Calculated properties

formula; system; theory; remark; smallest-magnitude principal value of the ⁷⁵As hyperfine tensor [MHz]; arsenic-75 hyperfine tensor eigenvalue with the middle absolute value [MHz]; ⁷⁵As principal hyperfine coupling constant of largest magnitude [MHz]
gallium arsenide (GaAs); O_As–As_Ga pair, charge 0, spin 1/2, about C3v symmetry, nucleus: As with 3 As at 2.49 Å, part of the defect and with the most spin; DFT-HSE06; "this charge is never the stable one; the cell is far too small for this state; the isotropic part lacks core polarization; in a test radical the isotropic part was over 25% off the all-electron value"; 674; 674; 727